When Ra2PtAmO6 in Fm-3m, cubic is calculated with r²SCAN, the calculated smallest valence-to-conduction band separation at the same k-point is 0.30 eV.
When Ta2Nb5Fe in Pbam, orthorhombic is calculated with r²SCAN, the antiferromagnetic ordering temperature is 214 K, the highest magnon speed is 17 km/s and the lowest magnon propagation speed is 2.8 km/s.
We ran G0W0 and the Bethe-Salpeter equation, for the lowest exciton, which may be dark or indirect on Na3VB6O13 in P212121 (on the r2SCAN structure) and found that its calculated optical gap E_opt is 3.37 eV.
When holes in Sn4GeTe4Se in R3m is calculated with r2SCAN + SOC (remark: The undoped crystal's own electrons and holes change the coefficient by 10 μV/K or more up to 10¹⁸ per cm³ at 300 K, up to 10¹⁹ at 600 K and up to 10²⁰ at 900 K, and the second set's often at heavier doping and lower temperature too. Those values, of which some even have their sign reversed, hang on the gap, and on giving electrons and holes the same relaxation time. r2SCAN usually makes a gap too narrow. HSE06 gives these bands a gap of 0.17 eV), the (PF/τ)_max (300 K) is 15 ×10¹⁰ W/(m K² s), the (PF/τ)_max (600 K) is 46 ×10¹⁰ W/(m K² s) and the (PF/τ)_max (900 K) is 80 ×10¹⁰ W/(m K² s).